First-principles data

## ordered Cd₀.₈₇₅Zn₀.₁₂₅Te (F4̄3m), hydrogen interstitial
r²SCAN+rVV10 results
H–host binding energy for a single guest atom: -1.67 eV
excess volume of the cell with one added H atom over the pristine cell: 17.7 Å3
change in the cell's net magnetic moment due to a single hydrogen interstitial: 1 μB

## manganese germanide Mn₃Ge₂ (R3̄m), (0001) surface
r²SCAN results
remark: on the Mn3Ge side of (0001), next to Mn
r²SCAN barrier height ΔE‡ for dissociating adsorbed H₂O: 0.72 eV
r2SCAN E_act for surface dissociation of H₂O (gas-phase initial state): 0.28 eV
DFT-r2SCAN energy of side-by-side H₂O dissociation products: -1.90 eV
transition-state (TS) energy for H₂O splitting at the r2SCAN level: 0.278 eV